Formula; Theory; Separation work [J/m²]; Shortest distance across the interface [Å]; Interfacial dipole shift [eV]
orthorhombic PtO₂(100) on top of trigonal SrMg₂Bi₂(101̄1); r2SCAN+rVV10; 3.47; 1.95; 3.70
orthorhombic Bi₂SiO₅(110) on top of perovskite GdScO₃(100); r2SCAN+rVV10; 1.47; 2.08; -0.72